Computed values

Within G0W0@ωB97X-D3(BJ)//ωB97X-D3(BJ), gaseous HfF4(OMe2) (name: (dimethyl ether)tetrafluorohafnium) (remark: not checked against measurements) is found to have an ionisation energy of occupied level 13, counted from the highest, degenerate levels grouped of 22.8 eV, an ionisation energy of occupied level 14, counted from the highest, degenerate levels grouped of 24.9 eV, an ionisation energy of occupied level 15, counted from the highest, degenerate levels grouped of 33.8 eV, an ionisation energy of occupied level 16, counted from the highest, degenerate levels grouped of 35.2 eV and an ionisation energy of occupied level 17, counted from the highest, degenerate levels grouped of 36.0 eV.
Within rev-vdW-DF2, the reaction Me-amd* → CH3NC(CH3)NCH2* + H* on Al/Cu-terminated η2-CuAl(001) (axes b < c < a) (Me-amd: N,N'-dimethylacetamidinate) (remark: this method missed its lab check) is found to have a forward barrier E_a,fwd, referenced to the adsorbed reactant of 1.68 eV.
A freestanding nanowire (growth direction [2-1-10], diameter 1.03 nm) of Ti in P63/mmc (14 atoms per unit cell) was studied in r²SCAN, where its bond deficit of the ideal cut normalised to the bulk bond count (r_cut = 3.45 Å) equals 25 % and its fraction of undercoordinated atoms in the ideal bulk-cut structure equals 71 %.
Os on In's site in bixbyite In2O3 in Ia-3 (charge +1, spin 1, on the In site with 6 O at a mean 2.18 Å, about Ci symmetry, nucleus: Os with 6 O at 1.99 to 2.05 Å, part of the defect and with the most spin) was studied in HSE (remark: transition-metal guests' couplings missed their lab check; the orbital term is left out, and may be large; the isotropic part lacks core polarization; in a test radical the isotropic part was over 25% off the all-electron value), where its Os-189 anisotropic HFCC b (A∥ = a + 2b) equals 40.2 MHz.
a single Bi adatom on bare NiAl(110) was studied in RPBE (remark: the same calculation in r2SCAN+rVV10 missed its lab check on metal adatoms), where its energy of adsorption from the free atom (negative for stable adsorption) equals -2.713 eV.
initially bare β-Si3N4(10-10), after adsorbing 1.5 HBr per nm² (1.32 nm² cell) was studied in HSE06//r2SCAN+rVV10 (remark: a rebuilt layer, which a real surface needn't reach), where its surface-modification-induced change in vacuum level relative to the electrostatic potential at the slab center equals -0.46 eV.
Within LDA, polar orthorhombic (Pca21) Hf0.5Zr0.5O2 with Ho on 12.5% of the cation sites and compensating vacancies on 3.12% of the O sites (stress-free, one quasi-random Hf14Zr14Ho4O62 cell, single domain, axis 1 the long one and 3 along the polarization as counted from fluorite) (remark: not checked against measurements; functionals disagree widely) is found to have a piezoelectric stress coefficient e33 of -0.80 C/m2.
Randomly placed Al atoms on Si sites in CoSi2 in Fm-3m (5.8 per 100 lattice sites, or 9% of the Si sites) was studied in r2SCAN on PBEsol geometries, where its g(E_F), electronic density of states per atom at the Fermi level equals 0.38 states/(eV atom).
Substitutional Al on the Ti site complexed with substitutional Ga on the Ti site in rutile (TiO2) (charge -1, spin 1/2, about C1 symmetry, nucleus: Ti with 6 O at 1.88 to 2.01 Å, 4.52 Å from the atom with the most spin) was studied in PBEsol on HSE06 geometries (remark: this charge is never the stable one), where its isotropic HFCC of titanium-47 equals 0.01 MHz, its dipolar hyperfine constant T for ⁴⁷Ti (A∥ = a_iso + 2T) equals -0.14 MHz, its C_Q(⁴⁷Ti) equals -18.7 MHz and its atomic spin population (Voronoi partitioning) equals -0.001 electrons.
a free-standing (100) film of 6 cation layers cut from polar orthorhombic (Pca21) HfO2 (polar axis c, 1×2 cell, bare, doped with 2 Nd for Hf and 1 O vacancy per 51 Å² cell, dopants in the outermost cation layer) was studied in r2SCAN on r2SCAN+rVV10 geometries (remark: the same calculation in r2SCAN+rVV10 missed its lab check; the doped film is only metastable; includes a lasting rearrangement of the host; the doped film is only metastable with the dopants in the middle; includes a rearrangement of a face with the dopants in the middle), where its E_seg, energy with the dopants at the segregated site minus that with them at the film center equals -1.030 eV per Nd.
Within HSE, Si on Ge's site next to a vacancy of Ge in rutile GeO2 in P42/mnm (charge -2, spin 1, about C1 symmetry, nucleus: O with 2 Ge at 1.77 to 1.78 Å, 2.91 Å from the atom with the most spin) is found to have an isotropic hyperfine parameter a for ¹⁷O of -3.60 MHz, an A_dip(¹⁷O) (A∥ = A_iso + 2A_dip) of -1.65 MHz, an atomic spin population (Voronoi partitioning) of 0.018 electrons, a s-projected spin magnetization within the atom's PAW sphere of 0.001 electrons and a spin-up minus spin-down p occupation in the atom's PAW sphere of 0.016 electrons.
Within ωB97M-V//ωB97X-D3(BJ), the homogeneous gas-phase protolytic reaction between Ta(CH3O)5 and HI producing Ta(CH3O)4I and CH3OH is found to have an Eckart tunneling correction factor for the highest transition state at 100 °C of 1, an Eckart tunneling correction factor for the highest transition state at 200 °C of 1, an Eckart tunneling correction factor for the highest transition state at 300 °C of 1 and an Eckart tunneling correction factor for the highest transition state at 400 °C of 1.
Within r2SCAN+rVV10, a parallel-plate capacitor of wurtzite-type Al0.67Sc0.33N(0001) with both Ir(111) plates grounded (8 cation planes thick, ordered alloy with zigzag chains of the rarer cation, fcc Ir strained to fit the film, abrupt single-domain model, polarized from bottom to top, with one N vacancy in the outermost layer at the bottom interface, one per 55 Å², neutral cell, planes counted from the interface that the polarization points away from) (remark: not checked against measurements) is found to have a local density of states at the Fermi energy in cation plane 1 of 0.039 per eV per cation, a local density of states at the Fermi energy in cation plane 2 of 0.0029 per eV per cation, a local density of states at the Fermi energy in cation plane 3 of 0.00055 per eV per cation, a local density of states at the Fermi energy in cation plane 4 of 9.8e-05 per eV per cation, a local density of states at the Fermi energy in cation plane 5 of 0.00025 per eV per cation and a local density of states at the Fermi energy in cation plane 6 of 0.00097 per eV per cation.
a 2-atom Sn cluster on Ru(0001) covered by a full monolayer of H in fcc hollow sites (minimum-energy configuration found, non-reacted with the surface) was studied in r2SCAN+rVV10 (remark: this method missed its lab check), where its cluster binding energy per atom with respect to atoms in vacuum (> 0 if bound) equals 3.64 eV.
Within ωB97X-D3(BJ), the transition state of the gas-phase ligand exchange Sc(Me-amd)Cp2 + SiH3N(CH3)2 → Sc(N(CH3)2)Cp2 + SiH3N(C(CH3)(NCH3))(CH3) (singlet path, step 1 of 2; Me-amd: N,N'-dimethylacetamidinate) is found to have a d(Sc–N) for the bond broken by the reaction of 2.19 Å, a Sc-N Mayer bond order (bond broken by the reaction) of 0.90, a d(Si–N) for the bond broken by the reaction of 1.80 Å, a Si-N Mayer bond order (bond broken by the reaction) of 0.85, a Sc–N distance (bond formed in the reaction) of 2.51 Å and a scandium-nitrogen bond order from Mayer analysis for the bond that the reaction forms of 0.25.
an O vacancy with added 2 H near the interface of monoclinic HfO2(001) on amorphous SiO2 (2.5 Å into the monoclinic HfO2 from interface 1) was studied in HSE (remark: one site in one model; this method missed its lab check), where its isotropic Hf-177 hyperfine coupling constant of the atom with the largest spin density, charge state -1 equals 184.4 MHz.